Relaxed structures from a DFT study of these cases:
- P on Si's site with added H near the interface of HfO2/SiO2 on Si0.75Ge0.25(001) strained to Si
- P on Si's site near the interface of HfO2/SiO2 on Si0.75Ge0.25(001) strained to Si

They can include metastable forms and reference structures, such as a clean host or a free molecule. Learned potentials proposed many of the starting structures, and made any amorphous part.

A periodic cell (Ge22H4Hf33O130PSi99, charge +1), relaxed in HSE06:
289
Lattice="10.8885 0 0 0 10.8885 0 1.0626 -0.3853 38.1647" pbc="T T T"
O 2.841 2.762 0.138
Si 4.049 3.852 0.238
O 8.31 8.139 0.184
Si 9.479 9.265 0.213
Si 1.594 1.742 0.343
Si 1.996 7.062 0.295
Si 4.063 9.398 0.294
Si 7.207 6.979 0.414
Si 7.497 1.798 0.501
Si 9.131 3.565 0.508
Si 0.241 8.131 1.515
Si 8.517 0.049 1.642
Ge 2.825 0.06 1.567
Si 5.674 2.766 1.63
Si 3.07 5.507 1.637
Ge 5.581 8.178 1.635
Ge 0.058 2.747 1.776
Ge 8.301 5.386 1.755
Si 4.293 1.372 2.965
Ge 1.552 4.216 2.991
Si 9.808 6.787 2.982
Si 1.511 9.52 2.979
Ge 7.013 9.614 2.969
Si 6.912 4.085 3.146
Si 4.33 6.802 3.113
Si 9.76 1.288 3.184
Si 5.614 0.029 4.389
Ge 2.917 2.745 4.363
Si 8.343 2.709 4.431
Si 0.205 5.498 4.447
Si 2.909 8.199 4.365
Ge 8.388 8.163 4.355
Si 5.645 5.472 4.513
Si 0.253 10.839 4.475
Si 1.581 1.367 5.803
Si 6.973 1.363 5.753
Si 4.271 4.103 5.787
Si 9.731 4.091 5.78
Si 7.032 6.814 5.833
Si 1.564 6.871 5.757
Si 4.266 9.537 5.779
Si 9.733 9.518 5.774
Ge 8.344 -0.006 7.131
Ge 5.606 2.706 7.144
Si 2.962 0.049 7.162
Si 0.204 2.73 7.154
Ge 2.89 5.469 7.157
Si 8.412 5.469 7.169
Ge 11.052 8.143 7.17
Si 5.647 8.184 7.181
Si 9.725 1.368 8.526
Ge 6.985 4.126 8.523
P 4.308 6.819 8.539
Ge 1.563 9.568 8.519
Si 4.285 1.369 8.589
Si 1.531 4.098 8.569
Si 9.715 6.794 8.602
Si 7 9.531 8.581
Si 5.688 0.037 9.932
Si 11.03 -0.003 9.908
Ge 8.343 2.705 9.949
Si 2.939 2.784 9.902
Si 5.616 5.484 9.925
Si 8.362 8.183 9.943
Si 11.077 5.44 9.951
Ge 2.955 8.185 9.959
Si 1.538 1.391 11.127
Si 4.284 4.124 11.344
Si 9.69 4.106 11.287
Si 1.558 6.78 11.32
Si 6.967 6.847 11.275
Si 9.691 9.545 11.349
Si 4.396 9.557 11.287
Si 6.996 1.344 11.398
Ge 2.94 0.088 12.488
Ge 11.045 2.65 12.546
Si 5.649 2.738 12.744
Si 2.972 5.535 12.71
Ge 8.302 5.462 12.676
Si 11.094 8.177 12.662
Si 8.33 -0.028 12.794
Ge 5.682 8.19 12.761
Ge 1.552 4.07 13.879
Si 1.635 9.584 13.866
Si 4.27 1.326 14.047
Si 9.722 6.845 14.045
Si 9.756 1.31 14.064
Si 6.963 4.096 14.155
Si 4.231 6.912 14.191
Ge 7.035 9.524 14.354
Si 2.63 2.496 15.223
Si 10.891 5.209 15.209
Si 0.534 0.164 15.289
Si 8.688 2.956 15.314
Si 3.252 8.773 15.345
Si 5.046 10.424 15.38
Si 5.833 5.753 15.452
Si 8.255 7.827 15.624
O 1.559 1.364 15.699
O 9.788 4.1 15.751
O 7.064 6.744 15.85
H 0.757 5.831 16.314
O 8.158 2.185 16.645
O 3.052 3.285 16.566
O 11.189 10.236 16.688
H 5.282 -0.021 16.782
O 2.474 8.657 16.807
O 5.119 5.409 16.867
O 8.907 8.056 17.107
Si 1.275 9.363 17.675
O 6.466 3.54 18.018
Si 2.581 3.373 18.116
Si 7.851 2.71 18.151
O 1.063 3.979 18.212
O 10.043 5.906 18.152
Si 5.313 4.641 18.274
Si 9.793 7.49 18.361
O 11.223 8.244 18.354
O 9.219 3.47 18.609
O 2.659 1.898 18.733
O 3.821 4.21 18.767
Si 10.498 4.482 18.804
O 1.959 10.268 18.819
O 7.448 1.5 19.112
O 5.947 5.554 19.443
Si 2.054 0.753 19.683
O 9.018 7.743 19.781
O 11.438 1.253 20.044
O 6.652 10.073 20.125
Si 7.518 0.543 20.405
O 10.709 4.706 20.371
O 9.113 0.256 20.589
O 2.92 0.573 21.022
Si 6.377 5.182 20.966
Si 10.375 1.022 21.214
O 7.816 4.523 21.236
Si 9.192 7.982 21.383
Hf 5.988 8.797 21.46
O 5.268 4.161 21.591
O 6.373 6.656 21.656
O 7.06 1.205 21.792
O 3.239 5.758 21.828
O 10.358 8.937 21.759
Hf 9.702 4.455 21.993
O 4.146 8.224 22.03
O 10.021 2.407 22.052
O 9.306 6.567 22.221
O 7.847 8.557 22.193
O 2.848 3.144 22.329
O 1.552 7.703 22.309
Si 3.879 4.369 22.356
O 11.023 0.27 22.494
Si 3.011 7.188 22.53
O 5.403 10.258 22.737
Hf 3.132 1.033 22.939
O 11.27 4.8 23.306
Hf 0.693 9.23 23.288
O 2.587 9.957 23.44
Hf 7.569 6.634 23.487
Hf 6.572 0.845 23.687
O 4.884 1.934 23.735
O 1.576 1.816 23.874
O 3.832 4.6 24.009
O 6.464 5.009 23.985
Hf 10.428 1.538 24.112
O 8.847 4.861 24.099
O 8.398 1.981 24.161
O 3.344 7.212 24.202
O 5.873 7.607 24.201
Hf 1.836 3.826 24.335
Hf 4.435 9.193 24.29
O 11.455 7.824 24.818
Hf 10.418 6.028 24.89
O 8.722 7.434 24.941
O 10.636 10.608 24.895
O 6.213 10.152 25.054
O 3.704 0.327 25.226
Hf 7.491 3.604 25.176
Hf 5.034 5.916 25.15
O 10.998 3.06 25.417
O 1.369 5.479 25.613
O 6.568 1.674 25.687
Hf 4.53 2.185 25.869
O 2.706 3.002 26.049
O 5.577 4.005 26.09
Hf 2.148 7.311 26.17
O 3.701 8.769 26.186
O 6.691 6.263 26.489
O 3.747 6.022 26.669
O 8.605 9.76 26.68
O 9.78 5.989 26.765
Hf 6.822 -0.253 26.915
Hf 8.296 7.574 26.942
Hf 10.523 10.422 26.949
O 1.453 0.768 27.021
O 1.274 9.114 27.033
O 7.978 3.746 27.072
Hf 3.014 10.465 27.072
O 9.925 1.45 27.204
Hf 0.93 2.705 27.318
O 4.685 0.892 27.509
O 6.504 8.814 27.724
Hf 6.504 4.912 28.057
O 1.931 6.89 28.226
O 9.97 7.923 28.182
O 7.254 1.131 28.342
O 10.38 3.905 28.364
Hf 8.866 2.49 28.54
O 2.237 3.774 28.481
O 4.903 3.67 28.629
Hf 3.371 5.461 28.651
O 8.02 6.164 28.706
Hf 9.952 5.851 28.904
O 5.21 6.389 29.007
O 2.766 9.705 29.033
O 10.617 10.319 29.03
Hf 0.826 8.502 29.135
Hf 5.59 1.872 29.36
O 0.916 1.859 29.526
O 7.291 3.455 29.571
Hf 5.768 8.325 29.553
O 5.397 10.47 29.807
O 3.728 1.497 30.065
O 11.057 6.93 30.277
O 9.258 1.857 30.43
Hf 2.353 2.96 30.363
O 2.889 5.097 30.538
O 7.377 8.207 30.542
Hf 10.887 0.475 30.742
Hf 3.603 10.353 30.681
O 9.539 4.63 30.925
O 0.903 9.348 31.045
O 4.412 8.471 31.062
O 5.855 2.478 31.41
Hf 7.925 3.225 31.557
O 1.945 0.834 31.768
O 1.066 3.675 31.829
Si 10.584 4.48 32.134
Si 7.713 8.4 32.105
O 3.512 3.379 32.224
O 7.076 4.907 32.257
Hf 11.159 7.851 32.296
O 9.881 0.085 32.442
O 2.398 7.203 32.426
O 9.171 7.84 32.37
O 7.465 9.943 32.491
Hf 2.516 5.177 32.614
Si 4.829 2.587 32.675
O 7.82 1.7 32.809
O 11.241 5.799 32.779
O 6.51 7.579 32.923
O 3.218 9.83 32.867
Si 8.414 0.237 33.089
O 4.248 1.114 33.058
O 4.735 5.942 33.111
Hf 4.059 7.943 33.119
Si 2.744 0.462 33.153
O 9.785 3.57 33.25
Si 6.382 5.931 33.256
O 5.426 3.299 34.018
O 11.194 8.692 34.102
O 1.923 0.771 34.474
O 2.44 5.187 34.583
O 8.272 0.051 34.716
O 7.19 5.834 34.674
Si 9.989 3.415 34.9
O 3.427 7.598 34.987
O 11.513 2.868 35.262
O 8.806 2.482 35.449
O 9.27 7.443 35.432
O 3.49 2.512 35.522
Si 5.113 2.77 35.538
O 9.633 4.887 35.453
Si 10.766 8.115 35.53
Si 1.958 1.938 35.601
Si 8.491 6.04 35.627
Si 2.45 6.437 35.596
Si 7.812 1.224 35.718
O 6.201 1.551 35.676
O 11.838 6.969 35.91
O 5.444 3.752 36.806
O 10.813 9.185 36.791
O 1.867 1.239 37.065
O 2.859 5.863 37.074
O 7.874 5.971 37.133
O 8.11 0.762 37.234
H 5.778 9.589 37.257
H 10.697 3.627 37.363
O 3.997 7.93 38.007

A periodic cell (Ge22H4Hf33O130PSi99, charge -1), relaxed in HSE06:
289
Lattice="10.8885 0 0 0 10.8885 0 1.0626 -0.3853 38.1647" pbc="T T T"
O 2.823 2.739 0.08
O 8.284 8.118 0.126
Si 9.452 9.245 0.226
Si 1.581 1.721 0.346
Si 4.027 3.831 0.252
Si 1.969 7.037 0.318
Si 4.035 9.362 0.291
Si 7.176 6.969 0.416
Si 7.475 1.778 0.519
Si 9.106 3.544 0.514
Si 0.21 8.112 1.524
Ge 2.806 0.028 1.56
Si 5.648 2.735 1.637
Ge 5.552 8.157 1.643
Si 8.487 0.024 1.657
Ge 8.263 5.371 1.745
Si 3.045 5.483 1.654
Ge 10.932 2.732 1.77
Si 4.271 1.335 2.964
Ge 1.531 4.185 3.009
Si 9.767 6.764 2.98
Si 1.495 9.495 2.984
Ge 6.986 9.587 2.984
Si 6.88 4.069 3.149
Si 4.311 6.781 3.132
Si 9.745 1.271 3.186
Si 5.589 0.001 4.404
Ge 2.924 2.72 4.367
Si 8.324 2.699 4.429
Si 0.176 5.494 4.436
Ge 8.358 8.139 4.374
Si 2.859 8.153 4.384
Si 5.598 5.42 4.536
Si 0.241 10.823 4.477
Si 1.569 1.358 5.805
Si 6.957 1.357 5.756
Si 4.147 4.138 5.827
Si 9.723 4.076 5.78
Si 1.58 6.756 5.775
Si 6.993 6.78 5.839
Si 4.237 9.497 5.783
Si 9.72 9.509 5.777
Ge 8.379 0.035 7.143
Ge 5.558 2.72 7.099
Ge 11.059 8.099 7.12
Si 2.958 0.041 7.165
Si 0.237 2.761 7.17
Si 8.407 5.461 7.174
Si 5.674 8.21 7.181
Ge 3.096 5.697 7.292
Si 9.764 1.398 8.525
Ge 6.963 4.104 8.501
Si 1.614 4.181 8.453
Ge 1.542 9.54 8.49
Si 7.038 9.561 8.548
Si 4.29 1.376 8.585
Si 9.73 6.794 8.599
P 4.937 7.421 9.18
Si 5.698 0.037 9.918
Si 11.053 -0.001 9.898
Ge 8.352 2.717 9.938
Si 2.93 2.824 9.853
Si 11.123 5.424 9.904
Si 8.375 8.191 9.93
Si 5.697 5.467 9.987
Ge 2.93 8.245 10.008
Si 1.576 1.407 11.107
Si 4.3 4.117 11.331
Si 9.717 4.132 11.266
Si 1.562 6.778 11.313
Si 7.039 6.834 11.305
Si 9.715 9.542 11.339
Si 4.39 9.603 11.304
Si 7.004 1.351 11.385
Ge 2.995 0.172 12.52
Ge 11.06 2.656 12.511
Si 5.679 2.759 12.744
Si 2.996 5.541 12.698
Ge 8.406 5.507 12.711
Ge 5.7 8.194 12.731
Si 11.129 8.192 12.668
Si 8.351 -0.019 12.78
Si 1.677 9.622 13.85
Ge 1.569 4.068 13.853
Si 9.781 1.327 14.05
Si 4.32 1.375 14.096
Si 7.018 4.126 14.133
Si 9.802 6.87 14.104
Si 4.26 6.923 14.181
Ge 7.05 9.525 14.332
Si 2.648 2.516 15.222
Si 10.948 5.204 15.231
Si 0.567 0.188 15.274
Si 8.724 2.983 15.3
Si 3.279 8.788 15.329
Si 5.874 5.768 15.432
Si 5.077 10.431 15.382
Si 8.272 7.846 15.621
O 1.587 1.382 15.734
O 9.831 4.106 15.793
O 7.091 6.757 15.892
H 0.837 5.762 16.358
O 8.176 2.223 16.649
O 3.041 3.328 16.577
O 11.205 10.26 16.689
H 5.318 -0.051 16.798
O 2.495 8.669 16.809
O 5.163 5.39 16.858
O 8.904 8.091 17.133
Si 1.293 9.379 17.65
Si 7.872 2.719 18.149
Si 2.591 3.4 18.117
O 6.469 3.522 18.101
O 10.052 5.933 18.177
O 1.072 3.992 18.262
Si 5.324 4.648 18.266
Si 9.806 7.522 18.354
O 11.237 8.273 18.367
O 9.224 3.491 18.65
O 2.678 1.927 18.755
O 3.831 4.234 18.782
Si 10.503 4.505 18.807
O 1.973 10.279 18.819
O 7.51 1.484 19.107
O 5.949 5.575 19.448
Si 2.063 0.764 19.664
O 9.039 7.762 19.798
O 11.444 1.26 20.044
O 6.668 10.076 20.135
Si 7.538 0.547 20.403
O 10.707 4.731 20.386
O 9.124 0.242 20.638
O 2.919 0.583 21.02
Si 6.371 5.186 20.96
Si 10.394 1.025 21.218
O 7.809 4.535 21.262
Si 9.195 7.985 21.392
Hf 5.994 8.792 21.445
O 5.263 4.165 21.594
O 6.361 6.656 21.668
O 7.058 1.217 21.786
O 3.235 5.767 21.834
O 10.341 8.949 21.811
Hf 9.703 4.459 21.986
O 10.033 2.407 22.063
O 4.151 8.232 22.053
O 9.311 6.571 22.238
O 7.839 8.549 22.2
O 2.838 3.154 22.332
O 1.553 7.715 22.317
Si 3.873 4.375 22.353
O 11.063 0.283 22.497
Si 3.011 7.195 22.538
O 5.42 10.251 22.733
Hf 3.122 1.04 22.924
O 11.267 4.803 23.316
Hf 0.699 9.242 23.303
O 2.598 9.964 23.447
Hf 7.566 6.627 23.485
Hf 6.572 0.848 23.674
O 4.879 1.928 23.729
O 1.582 1.824 23.89
O 3.831 4.602 24.009
O 6.46 5.003 23.991
Hf 10.433 1.546 24.11
O 8.844 4.863 24.113
O 8.4 1.981 24.162
O 3.341 7.212 24.21
O 5.873 7.601 24.217
Hf 1.836 3.832 24.341
Hf 4.443 9.193 24.286
O 11.455 7.829 24.829
Hf 10.415 6.034 24.89
O 8.716 7.435 24.946
O 10.634 10.613 24.896
O 6.218 10.154 25.05
O 3.709 0.326 25.239
Hf 7.49 3.604 25.178
Hf 5.034 5.913 25.155
O 10.997 3.061 25.424
O 1.366 5.484 25.62
O 6.565 1.675 25.681
Hf 4.528 2.18 25.866
O 2.708 3.005 26.055
O 5.575 4.002 26.096
Hf 2.151 7.313 26.176
O 3.703 8.771 26.188
O 6.689 6.262 26.495
O 3.745 6.02 26.671
O 8.604 9.76 26.683
O 9.778 5.992 26.767
Hf 6.821 -0.249 26.912
Hf 8.294 7.572 26.945
O 1.454 0.766 27.018
O 1.276 9.115 27.038
Hf 10.523 10.422 26.953
O 7.978 3.747 27.073
Hf 3.016 10.464 27.079
O 9.924 1.448 27.207
Hf 0.931 2.703 27.325
O 4.689 0.894 27.511
O 6.495 8.822 27.722
Hf 6.504 4.91 28.062
O 1.94 6.897 28.231
O 9.967 7.925 28.184
O 7.255 1.134 28.34
O 10.379 3.907 28.36
Hf 8.867 2.49 28.544
O 2.234 3.778 28.481
O 4.902 3.676 28.634
Hf 3.373 5.459 28.658
O 8.017 6.166 28.708
Hf 9.949 5.848 28.912
O 5.21 6.391 29.007
O 2.766 9.712 29.042
O 10.616 10.319 29.029
Hf 0.824 8.5 29.143
Hf 5.589 1.874 29.366
O 0.913 1.859 29.516
O 7.291 3.455 29.571
Hf 5.757 8.33 29.553
O 5.402 10.483 29.815
O 3.722 1.502 30.052
O 11.061 6.921 30.269
O 9.262 1.86 30.427
Hf 2.347 2.961 30.365
O 2.886 5.092 30.536
O 7.369 8.204 30.532
Hf 10.885 0.473 30.746
Hf 3.608 10.362 30.691
O 9.536 4.637 30.911
O 0.883 9.343 31.047
O 4.406 8.477 31.057
O 5.843 2.486 31.404
Hf 7.921 3.227 31.566
O 1.937 0.83 31.755
O 1.053 3.671 31.822
Si 10.573 4.479 32.13
Si 7.705 8.39 32.099
O 3.5 3.372 32.221
O 7.059 4.91 32.235
O 9.163 7.824 32.347
Hf 11.153 7.851 32.316
O 9.87 0.084 32.434
O 2.389 7.199 32.42
O 7.462 9.934 32.478
Hf 2.508 5.172 32.625
Si 4.82 2.583 32.676
O 7.803 1.685 32.782
O 11.233 5.795 32.773
O 6.498 7.574 32.91
O 3.199 9.824 32.859
O 4.24 1.097 33.018
Si 8.403 0.23 33.088
Si 2.73 0.458 33.149
O 4.722 5.939 33.097
Hf 4.044 7.937 33.134
O 9.757 3.568 33.23
Si 6.369 5.924 33.249
O 5.416 3.289 34.014
O 11.164 8.703 34.098
O 1.903 0.767 34.457
O 2.436 5.183 34.576
O 8.253 0.045 34.705
O 7.176 5.823 34.656
Si 9.97 3.409 34.898
O 3.407 7.584 34.977
O 11.498 2.861 35.224
O 8.778 2.472 35.409
O 9.613 4.885 35.426
O 9.247 7.437 35.393
O 3.473 2.503 35.475
Si 5.097 2.761 35.547
Si 10.738 8.115 35.536
Si 1.941 1.93 35.601
Si 8.471 6.037 35.63
Si 2.429 6.425 35.611
Si 7.793 1.213 35.726
O 6.183 1.534 35.65
O 11.809 6.954 35.858
O 5.429 3.741 36.8
O 10.797 9.173 36.787
O 1.852 1.226 37.046
O 2.815 5.846 37.075
O 7.844 5.967 37.115
O 8.104 0.756 37.225
H 5.744 9.541 37.24
H 10.639 3.573 37.343
O 3.976 7.887 37.979

A periodic cell (Ge22H4Hf33O130PSi99, charge -1), relaxed in HSE06:
289
Lattice="10.8885 0 0 0 10.8885 0 1.0626 -0.3853 38.1647" pbc="T T T"
O 2.834 2.753 0.102
O 8.307 8.124 0.152
Si 9.469 9.258 0.246
Si 4.039 3.844 0.268
Si 1.989 7.062 0.331
Si 4.058 9.387 0.328
Si 1.591 1.736 0.369
Si 7.201 6.975 0.445
Si 7.486 1.791 0.541
Si 9.12 3.552 0.543
Si 0.232 8.127 1.545
Ge 2.819 0.052 1.594
Si 8.502 0.037 1.673
Si 5.66 2.757 1.659
Si 3.059 5.501 1.665
Ge 5.578 8.172 1.668
Ge 0.057 2.742 1.802
Ge 8.296 5.381 1.782
Si 4.284 1.363 2.999
Ge 1.547 4.21 3.03
Si 9.805 6.779 3.015
Si 1.504 9.515 3.008
Ge 7.006 9.605 3.014
Si 4.324 6.793 3.143
Si 9.757 1.275 3.21
Si 6.9 4.08 3.172
Si 5.6 0.022 4.418
Ge 2.912 2.734 4.396
Si 8.337 2.703 4.443
Ge 8.38 8.144 4.389
Si 2.904 8.196 4.386
Si 0.201 5.498 4.476
Si 5.635 5.464 4.531
Si 0.248 10.829 4.495
Si 1.567 1.354 5.829
Si 6.965 1.359 5.771
Si 4.272 4.098 5.814
Si 9.724 4.087 5.798
Si 1.56 6.873 5.785
Si 4.255 9.533 5.811
Si 9.733 9.509 5.795
Si 7.014 6.794 5.864
Ge 8.339 -0.012 7.128
Si 11.082 2.725 7.15
Si 2.95 0.047 7.168
Ge 5.602 2.697 7.154
Ge 2.894 5.466 7.164
Si 8.408 5.461 7.17
Ge 11.046 8.143 7.183
Si 5.638 8.168 7.182
Si 9.723 1.358 8.517
Ge 6.987 4.118 8.525
P 4.321 6.799 8.538
Ge 1.539 9.586 8.529
Si 4.28 1.355 8.592
Si 1.518 4.097 8.56
Si 9.713 6.781 8.601
Si 6.989 9.526 8.569
Si 5.683 0.022 9.906
Si 11.007 0.008 9.884
Ge 8.346 2.683 9.922
Si 2.935 2.787 9.872
Si 11.073 5.434 9.927
Si 5.618 5.473 9.882
Ge 2.944 8.184 9.912
Si 8.359 8.184 9.913
Si 1.53 1.391 11.094
Si 6.958 6.842 11.235
Si 4.285 4.127 11.311
Si 9.686 4.1 11.257
Si 1.552 6.78 11.293
Si 4.389 9.543 11.259
Si 9.683 9.55 11.321
Si 6.992 1.326 11.37
Ge 2.936 0.08 12.438
Ge 11.039 2.646 12.508
Ge 8.297 5.462 12.621
Si 11.089 8.175 12.617
Si 5.643 2.735 12.692
Si 2.971 5.534 12.667
Ge 5.675 8.178 12.72
Si 8.328 -0.031 12.758
Ge 1.55 4.069 13.839
Si 1.628 9.585 13.825
Si 4.263 1.324 13.995
Si 9.753 1.308 14.03
Si 9.715 6.842 13.999
Si 6.961 4.095 14.099
Si 4.229 6.903 14.157
Ge 7.03 9.518 14.311
Si 0.538 0.172 15.244
Si 2.63 2.492 15.175
Si 10.88 5.207 15.156
Si 8.687 2.967 15.261
Si 3.25 8.774 15.292
Si 5.037 10.421 15.32
Si 5.843 5.746 15.401
Si 8.248 7.822 15.578
O 1.559 1.369 15.69
O 9.784 4.102 15.744
O 7.064 6.736 15.85
H 0.731 5.829 16.276
O 3.06 3.267 16.543
O 8.141 2.217 16.616
H 5.268 -0.031 16.729
O 11.189 10.25 16.664
O 5.154 5.368 16.838
O 2.48 8.661 16.78
O 8.899 8.048 17.087
Si 1.278 9.368 17.623
Si 7.864 2.704 18.124
Si 2.588 3.372 18.076
O 6.464 3.511 18.101
O 1.07 3.978 18.205
Si 5.314 4.633 18.249
O 10.049 5.913 18.168
Si 9.797 7.503 18.324
O 11.223 8.26 18.337
O 9.225 3.469 18.61
O 2.659 1.911 18.74
O 3.819 4.213 18.749
Si 10.505 4.48 18.776
O 1.954 10.265 18.799
O 7.516 1.467 19.087
O 5.928 5.563 19.436
Si 2.045 0.748 19.649
O 9.035 7.757 19.773
O 11.428 1.242 20.034
O 6.656 10.073 20.128
Si 7.527 0.544 20.393
O 10.713 4.686 20.359
O 9.109 0.232 20.647
Si 6.368 5.176 20.944
O 2.902 0.571 21.007
Si 10.384 1.014 21.215
O 7.81 4.527 21.241
Si 9.195 7.976 21.369
Hf 5.992 8.783 21.437
O 5.265 4.156 21.59
O 6.36 6.644 21.656
O 7.04 1.221 21.771
O 3.238 5.76 21.832
O 10.344 8.934 21.798
Hf 9.707 4.452 21.965
O 10.029 2.399 22.059
O 4.15 8.226 22.051
O 9.31 6.56 22.213
O 7.841 8.538 22.182
O 2.838 3.148 22.325
Si 3.876 4.367 22.349
O 1.554 7.705 22.316
O 11.057 0.273 22.494
Si 3.013 7.187 22.537
O 5.425 10.24 22.729
Hf 3.115 1.034 22.909
O 11.266 4.796 23.306
Hf 0.697 9.233 23.296
O 2.597 9.96 23.442
Hf 7.568 6.618 23.471
Hf 6.569 0.845 23.663
O 4.871 1.917 23.721
O 1.581 1.819 23.882
O 3.833 4.594 24.006
O 6.461 4.998 23.989
Hf 10.432 1.541 24.107
O 8.845 4.858 24.103
O 8.399 1.974 24.157
O 3.343 7.205 24.208
O 5.875 7.594 24.209
Hf 1.835 3.827 24.335
Hf 4.445 9.188 24.283
O 11.454 7.825 24.826
Hf 10.414 6.027 24.883
O 8.715 7.427 24.935
O 10.638 10.612 24.897
O 6.216 10.152 25.047
O 3.707 0.32 25.242
Hf 7.491 3.6 25.176
Hf 5.035 5.909 25.153
O 10.997 3.055 25.421
O 1.366 5.479 25.612
O 6.562 1.674 25.673
Hf 4.525 2.174 25.86
O 2.706 3.003 26.053
O 5.576 3.999 26.096
Hf 2.15 7.309 26.174
O 3.703 8.765 26.185
O 6.689 6.263 26.495
O 3.745 6.016 26.671
O 8.607 9.758 26.678
O 9.78 5.992 26.763
Hf 6.825 -0.248 26.907
Hf 8.297 7.569 26.938
O 1.457 0.765 27.025
O 1.279 9.114 27.039
Hf 10.527 10.421 26.954
O 7.978 3.746 27.072
Hf 3.019 10.46 27.078
O 9.927 1.448 27.212
Hf 0.934 2.703 27.324
O 4.689 0.897 27.511
O 6.498 8.827 27.725
Hf 6.506 4.911 28.062
O 1.937 6.893 28.23
O 9.971 7.925 28.181
O 7.255 1.137 28.337
O 10.381 3.908 28.361
Hf 8.869 2.491 28.546
O 2.237 3.777 28.484
O 4.905 3.681 28.641
Hf 3.376 5.46 28.66
O 8.022 6.167 28.706
Hf 9.954 5.852 28.911
O 5.213 6.397 29.008
O 2.771 9.709 29.045
O 10.619 10.319 29.033
Hf 0.827 8.501 29.145
Hf 5.591 1.875 29.369
O 0.916 1.862 29.525
O 7.296 3.458 29.575
Hf 5.764 8.334 29.557
O 5.403 10.488 29.82
O 3.724 1.505 30.059
O 11.061 6.926 30.273
O 9.263 1.858 30.43
Hf 2.351 2.966 30.371
O 2.888 5.097 30.541
O 7.373 8.211 30.542
Hf 3.608 10.364 30.695
Hf 10.889 0.475 30.75
O 9.542 4.635 30.921
O 4.414 8.482 31.064
O 0.892 9.347 31.051
O 5.85 2.49 31.411
Hf 7.926 3.231 31.571
O 1.942 0.835 31.766
O 1.061 3.675 31.832
Si 10.581 4.482 32.14
Si 7.713 8.397 32.108
O 3.51 3.38 32.226
O 7.072 4.912 32.257
Hf 11.16 7.857 32.323
O 9.878 0.09 32.443
O 2.399 7.204 32.427
O 9.172 7.832 32.355
O 7.471 9.94 32.492
Hf 2.516 5.177 32.633
Si 4.827 2.59 32.685
O 7.813 1.692 32.791
O 11.242 5.801 32.779
O 6.51 7.579 32.924
O 3.207 9.83 32.865
O 4.246 1.106 33.031
Si 8.412 0.238 33.101
O 4.734 5.945 33.111
Hf 4.054 7.943 33.139
Si 2.737 0.465 33.16
O 9.772 3.574 33.246
Si 6.381 5.93 33.269
O 5.422 3.295 34.025
O 11.171 8.704 34.11
O 1.915 0.774 34.473
O 2.448 5.197 34.587
O 8.264 0.056 34.72
O 7.185 5.834 34.679
Si 9.982 3.416 34.913
O 3.418 7.6 34.984
O 11.509 2.868 35.245
O 8.791 2.481 35.426
O 9.624 4.893 35.443
O 9.257 7.444 35.417
O 3.483 2.511 35.495
Si 1.953 1.935 35.619
Si 5.108 2.77 35.56
Si 2.443 6.439 35.621
Si 10.749 8.122 35.551
Si 7.805 1.223 35.742
O 6.194 1.544 35.664
Si 8.482 6.043 35.653
O 11.822 6.962 35.874
O 5.44 3.75 36.815
O 10.811 9.179 36.804
O 1.865 1.236 37.068
O 2.841 5.873 37.086
O 7.867 5.969 37.144
O 8.112 0.771 37.244
H 5.768 9.574 37.282
H 10.654 3.588 37.373
O 3.998 7.916 38.007
